Within DFT-HSE06, the (1 0 0) facet of As₂Sc₃Se (Immm, #71) (7.6 Å thick film) is found to have a work function of 3.55 eV. Lu substituting for Ir in IrO2 (P42/mnm) (1 in 8) was studied in DFT-r2SCAN, where its average DOS within approximately ±0.4 eV of the Fermi level equals 0.500 states/eV per atom. P_{S} (site 2 of 2) in ordered Cd₀.₅Hg₀.₅S (Pna2₁, #33) (1 in every 16 substituted) was studied in MS0 (remark: doubtful: it includes the strain energy of another functional's geometry), where its ΔE_sub equals 1.94 eV. CdHg5Se6 (P31m) was studied in DFT-r2SCAN, where its formation energy equals -0.32 eV/atom. Within MACE-MPA-0 (machine-learned potential), AlCOY (P6₃mc, #186) is found to have a B_0 of 160 GPa. Within HISS, CaZn2TeO6 (R3) is found to have a calculated largest eigenvalue gap in the neighborhood of the Fermi level of 5.032 eV and a calculated E_gap (HOMO-LUMO) of 5.032 eV. Within DFT-HSE06, Ge₆InSi₄Sn₅ (P1, #1) (pair arrangement: intermediate) is found to have a calculated E_gap (HOMO-LUMO) of 0.000 eV. The (0 0 1) facet of HfSiTi (P4/nmm, #129) (14.5 Å thick film) was studied in DFT-r2SCAN, where its average DOS within approximately ±0.2 eV of the Fermi level equals 0.666 states/eV per atom. The (0001) facet of Au₆Bi₂Ge (P3̄m1, #164) (17.4 Å thick film) was studied in vdW-DF-cx, where its average DOS within approximately ±0.2 eV of the Fermi level equals 0.369 states/eV per atom. Within DFT-PBEsol, Cu_{Au} in AuPdZr₂ (P4/mmm, #123) (1 in every 8 substituted) is found to have an average DOS within approximately ±0.4 eV of the Fermi level of 0.973 states/eV per atom. Within rev-vdW-DF2, Ga_{Si} in β-SiZr (Cmcm, #63) (1 in every 12 substituted) (remark: doubtful: it includes the strain energy of another functional's geometry) is found to have a ΔE_sub of 0.37 eV. Li_{Zn} in Ag₃In₃Zn (P6₃/mmc, #194) (1 in every 4 substituted) was studied in DFT-r2SCAN (remark: doubtful: the k-mesh, or the interpolation on it, may be too coarse), where its lattice parameter along the a axis equals 8.526 angstrom, its lattice parameter c equals 4.516 angstrom and its average distance from the dopant site to its 9 nearest neighbors equals 2.785 angstrom. ordered Zr₆Al₀.₅Ga₀.₅O (R3̄, #148) was studied in BEEF-vdW, where its atomic volume equals 19.9 Å3/atom. Within DFT-PBEsol, neutral V_{Ni} in B₂MoNi (Pnma, #62) (32 atoms/cell) is found to have an average DOS within approximately ±0.4 eV of the Fermi level of 0.301 states/eV per atom. Neutral V_{Co} in AlCoPt₂ (P4/mmm, #123) (32 atoms/cell) was studied in DFT-PBEsol, where its mean outward relaxation of the nearest neighbours around the defect equals -0.019 angstrom and its displacement d_max of the most displaced host atom equals 0.025 angstrom. The (1 0 0) facet of Ag₂Au₄Pd₅ (P1̄, #2) (4.8 Å thick film) was studied in DFT-HSE06, where its work function equals 5.12 eV. In the lab, bulk OSn (P4/nmm) shows a smallest direct gap of 2.27 eV. A 2D sheet of OSn (Pca2₁, #29) (2-layer slab) was studied in vdW-DF, where its calculated direct gap E_g,dir equals 2.652 eV. Neutral V_{Si} (next to 3 Zn) in CuLa₂Si₂Zn (P6̄m2, #187) (24 atoms/cell) was studied in DFT-r2SCAN, where its mean outward relaxation of the nearest neighbours around the defect equals 0.034 angstrom and its displacement d_max of the most displaced host atom equals 0.046 angstrom. Within DFT-r2SCAN, Sn_{Ir} in IrSc₆Te₂ (P31m, #157) (1 in every 6 substituted) is found to have an average DOS within approximately ±0.4 eV of the Fermi level of 0.940 states/eV per atom. Within DFT (LDA), the (112̄0) facet of Ag₂GaSc₄Zn (R3̄m, #166) (11.8 Å thick film) is found to have a work function of 4.01 eV. The (101̄0) facet of C14 Laves phase ScTc₂ (9.0 Å thick film) was studied in DFT-r2SCAN, where its average DOS within approximately ±0.2 eV of the Fermi level equals 0.762 states/eV per atom. The (0 1 0) facet of Hg₂InRbTe₄ (I222, #23) (4.4 Å thick film) was studied in HISS+SOC, where its calculated direct gap E_g,dir equals 3.038 eV. V3NiPt (Cmcm) was studied in DFT-r2SCAN, where its formation energy equals -0.35 eV/atom. Neutral V_{O} (3-fold site) in MgO₆Pd₃ (Cmmm, #65) (40-atom host supercell, chemical potentials taken from the elemental phases) was studied in DFT-HSE06 (remark: doubtful: it includes the strain energy of another functional's geometry), where its defect formation enthalpy ΔH_f equals 2.00 eV.